HSE06-D3(BJ)//r²SCAN+rVV10 gives MoCl5 adsorbed on a full inhibitor layer of CF3COOH (bound by CF3COOH + NH2* → C2O2F3* + NH3; 3.4 per nm²) on amorphous Si<sub>3</sub>N<sub>4</sub> with 4.3 NH<sub>2</sub> and 4.3 NH per 100 Å² of surface (simulation cell cross-section 1.16 nm²) (remark: not checked against measurements; one patch of a glass that a learned potential made; the slab has a lower form) a molecular adsorption energy, E(surface + molecule) − E(surface) − E(molecule) of -0.64 eV.
r²SCAN+rVV10 gives 1,3-diisopropylimidazol-2-ylidene adsorbed on bare W(110) (1.13 nm² cell) a molecular adsorption energy, E(surface + molecule) − E(surface) − E(molecule) of -4.06 eV.
ωB97M-V//r²SCAN+rVV10 predicts that H2 adsorbed on methylated amorphous SiO2 (a model of SiOCH), with 2.8 Si-CH3 and 1.4 OH per nm², carrying the product of O-H* + Ru(EtCp)2 → O-Ru(EtCp)* + EtCpH (simulation cell cross-section 1.45 nm²) (remark: not checked against measurements; one patch of a glass that a learned potential made; the precursor's own reaction is doubtful; the slab may have a lower form) has a molecular adsorption energy, E(surface + molecule) − E(surface) − E(molecule) of -0.49 eV.
optB88-vdW//r²SCAN+rVV10 gives tricarbonyl(cycloheptatriene)molybdenum adsorbed on amorphous Al2O3 with 7.2 OH per nm² (1.11 nm² cell) (remark: not checked against measurements; one patch of a glass that a learned potential made; the slab has a lower form) a molecular adsorption energy, E(surface + molecule) − E(surface) − E(molecule) of -1.27 eV.
optB88-vdW//r²SCAN+rVV10 predicts that tricarbonyl(2,3-dimethylbutadiene)ruthenium adsorbed on a full inhibitor layer of bis(dimethylamino)dimethylsilane (bound by SiMe2(NMe2)2 → SiC6H17N2* + ½ H2; 1.9 per nm²) on clean Ru(0001) surface (simulation cell cross-section 1.57 nm²) (remark: not checked against measurements) has a molecular adsorption energy, E(surface + molecule) − E(surface) − E(molecule) of -0.69 eV.